Computed values

Calculations on gallium on the hafnium site near the interface of a-HfO2 on a-InGaZn4O7 (z = 0.4 Å into a-HfO2 (z = 0 at interface 2), bonding neighbors: 7 O) with HISS (remark: one site in one model; a metastable level in HSE06; the same calculation in HSE06 missed its lab check) yield a (0/-1) charge transition level above the VBM of amorphous InGaZn4O7 of 1.60 eV.